First-principles data

[DFT (r2SCAN)] rhombohedral As1 O3 Sc1 (No. 160), neutral vacant O site: change of the net moment by a vacancy = 0.00 μB
[DFT (r2SCAN)] cubic Hf1 Mg6 S8 (No. 225), neutral vacant Mg site: change of the net moment by a vacancy = 0.00 μB
[DFT (r2SCAN)] Li6WN4 (P42/nmc): energy of formation = -0.91 eV/atom
[DFT (r2SCAN)] Tl3TaTe4 (I-43m): energy of formation = -0.40 eV/atom